Computed values

- unmodified platinum (111), ordered monolayer of the carboxylic acid C11H5F17O2 (R-COOH → RCOO* + ½ H2, R = 1H,1H,2H,2H-perfluorodecyl), molecules packed at 2.5 per nm², 1 to a cell: rev-vdW-DF2 (remark: this kind of calculation missed its lab check) monolayer thickness (from the uncoated surface's top atom to the molecules', not counting H) 12.1 Å
- bare Ni(111), ordered monolayer of the phosphonic acid C10H6F17O3P (R-PO(OH)2 → RPO3H* + ½ H2, R = 1H,1H,2H,2H-perfluorodecyl), 3.21 molecules per nm², 1 per cell: rev-vdW-DF2 (remark: this kind of calculation missed its lab check) monolayer thickness (from the uncoated surface's top atom to the molecules', not counting H) 13.8 Å
- unmodified iridium (111), ordered monolayer of the thiol C12H10S (R-SH → RS* + ½ H2, R = biphenyl-4-yl), molecules packed at 3.93 per nm², 2 to a cell: rev-vdW-DF2 (remark: this kind of calculation missed its lab check) monolayer thickness (from the uncoated surface's top atom to the molecules', not counting H) 9.3 Å
- alpha-phase Al<sub>2</sub>O<sub>3</sub> with a clean exposed (1-102) plane, ordered monolayer of the sulfonic acid C10H5F17O3S (R-SO3H → RSO3* + H*, R = 1H,1H,2H,2H-perfluorodecyl, H* on a surface anion), molecules packed at 3.08 per nm², 3 to a cell: rev-vdW-DF2 (remark: this kind of calculation missed its lab check) monolayer thickness (from the uncoated surface's top atom to the molecules', not counting H) 14.3 Å
- hydroxylated rutile SnO2(110), with 4.7 terminal OH and 4.7 bridging OH per nm², ordered monolayer of the aminosilane C10H17NSi (O-H* + R-SiMe2(NMe2) → O-SiMe2R* + HNMe2, R = phenyl), 2.33 molecules per nm², 1 per cell: rev-vdW-DF2 (remark: this kind of calculation missed its lab check; sensitive to the slab's thickness) monolayer thickness (from the uncoated surface's top atom to the molecules', not counting H) 4.8 Å
- adsorbate-free AlN(10-10), ordered monolayer of the carboxylic acid C8H8O2 (R-COOH → RCOO* + H*, R = benzyl, H* on a surface anion), molecules packed at 4.32 per nm², 2 to a cell: rev-vdW-DF2 (remark: this kind of calculation missed its lab check) monolayer thickness (from the uncoated surface's top atom to the molecules', not counting H) 7.5 Å
- unmodified copper (100), ordered monolayer of the alcohol C4H10O (R-OH → RO* + ½ H2, R = butyl), molecules packed at 3.94 per nm², 1 to a cell: rev-vdW-DF2 (remark: this kind of calculation missed its lab check) monolayer thickness (from the uncoated surface's top atom to the molecules', not counting H) 4.9 Å
- unmodified cobalt (0001), ordered monolayer of the thiol C11H25NS (R-SH → RS* + ½ H2, R = 11-aminoundecyl), molecules packed at 3.81 per nm², 1 to a cell: rev-vdW-DF2 (remark: this kind of calculation missed its lab check) monolayer thickness (from the uncoated surface's top atom to the molecules', not counting H) 11.8 Å
- bare CoSi2(111), ending in a Si-Co-Si trilayer, ordered monolayer of the amine C6H7N (R-NH2 → RNH2*, R = phenyl), molecules packed at 3.28 per nm², 2 to a cell: rev-vdW-DF2 (remark: this kind of calculation missed its lab check; not every molecule is bonded to the surface) monolayer thickness (from the uncoated surface's top atom to the molecules', not counting H) 5.2 Å
- bare RuAl(110), ordered monolayer of the alcohol C12H26O (R-OH → RO* + ½ H2, R = dodecyl), 3.99 molecules per nm², 1 per cell: rev-vdW-DF2 (remark: this kind of calculation missed its lab check; r2SCAN+rVV10's magnetism here may be an artefact) monolayer thickness (from the uncoated surface's top atom to the molecules', not counting H) 12.3 Å